Ti$_{2}$NbVO$_{8}$ (space group #8) (+2% biaxial strain in the (001) plane) was studied in GGA-PBEsol, where its strain normal to the (001) plane equals -1.390 %.
Within GGA-PBEsol, Pb$_{2}$ZrTiO$_{6}$ (space group #107) (-1% biaxial strain in the (001) plane) is found to have a strain normal to the (001) plane of 1.681 %.
Within GGA-PBE, Ba$_{3}$Zr$_{2}$S$_{7}$ (space group #139) (-0.8% biaxial strain in the (001) plane) is found to have a strain normal to the (001) plane of 0.478 %.
CdHgBr$_{2}$I$_{2}$ (space group #115) (+1.5% biaxial strain in the (001) plane) was studied in PBE+D3(BJ), where its strain normal to the (001) plane equals -2.450 %.